DFT results

Li2HCl in R-3m, (11-20) surface, 11.6 Å film by PW91 -> electron affinity 1.79 eV
wurtzite GaSb in P63mc, (10-10) surface, 3.7 Å film by PBEsol -> electron affinity 3.78 eV; vs expt.: GaSb (zincblende, F-43m): electron affinity = 4.03 eV (298 K)
In₂SeS in P3̄m1, freestanding sheet, 1 ML by PBE+D3 (remark: doubtful) -> electron affinity 4.35 eV
Rb₂S, (111)-oriented slab, ~9 Å thick, outermost Rb replaced by Cs by PBEsol+SOC -> electron affinity 0.93 eV